DD-PBE0 on HSE06 geometries gives C on O's site in alpha-quartz SiO2 (space group P3221) (charge -1, spin 1/2, about C1 symmetry, nucleus: O with 2 Si at 1.61 to 1.66 Å, 2.77 Å from the atom with the most spin) a ¹⁷O isotropic hyperfine coupling constant of -3.47 MHz, an axial component of the ¹⁷O hyperfine tensor, (A∥ − A_iso)/2 of -2.59 MHz, a ¹⁷O NQCC of -4.90 MHz and a net spin within the atom's Voronoi cell of 0.013 electrons.
PBEsol on HSE06 geometries gives chromium at the hafnium position in m-hafnium oxide (charge +2, spin 1, about C1 symmetry, nucleus: O with 3 Hf at 2.15 to 2.20 Å and 1 O at 2.38 Å, 2.96 Å from the atom with the most spin) (remark: a lower, rearranged state exists; not a gapped ground state in this method) a ¹⁷O isotropic hyperfine coupling constant of -12.7 MHz, an axial component of the ¹⁷O hyperfine tensor, (A∥ − A_iso)/2 of -42.8 MHz, a ¹⁷O NQCC of -7.77 MHz and a net spin within the atom's Voronoi cell of 0.553 electrons.
PBEsol on HSE06 geometries gives the hydrogen–silicon complex (H(i)–Si(Al)) in alpha-alumina (space group #167) (charge -1, spin 1/2, about C3 symmetry, nucleus: O with 1 Si at 1.80 Å and 3 Al at 1.87 to 1.96 Å, 1.8 Å from the atom with the most spin, mean of 3 alike) a ¹⁷O isotropic hyperfine coupling constant of -99.5 MHz, an axial component of the ¹⁷O hyperfine tensor, (A∥ − A_iso)/2 of -9.86 MHz, a ¹⁷O NQCC of 2.48 MHz and a net spin within the atom's Voronoi cell of 0.068 electrons.
r2SCAN on HSE06 geometries gives titanium at the zirconium position in monoclinic zirconia (charge -2, spin 1, about C1 symmetry, nucleus: O with 3 Zr at 2.10 to 2.22 Å and 1 Ti at 2.25 Å, 2.25 Å from the atom with the most spin) (remark: in a test radical the isotropic part was over 25% off the all-electron value) a ¹⁷O isotropic hyperfine coupling constant of -0.19 MHz and an axial component of the ¹⁷O hyperfine tensor, (A∥ − A_iso)/2 of -1.37 MHz.